First-principles data

| Formula | System | Functional | Remark | ECN_av(Sm) | Average Sm bond length [Å] | Average q_Bader(Sm) [e] | d_min(Sm–Sm) [Å] | Shortest Sm–V_O distance [Å] | Mean change in the vectors of bonds distant from the dopant sites [Å] |
|---|---|---|---|---|---|---|---|---|---|
| vacuum-separated ZrO2 (001) slab containing 6 cation planes and constructed from the non-centrosymmetric orthorhombic structure (space group Pca2_1) | polar axis [001], (1×2) surface cell of 53 Å² with 2 × (OH⁻ adsorbed on the P+ surface, H⁺ on the P− surface) and 2 Sm_Zr + 1 V_O, dopants at the slab center | r2SCAN+rVV10 | not checked against measurements; the doped film is only metastable | 5.9 | 2.308 | 2.12 | 3.50 | 1.89 | 0.15 |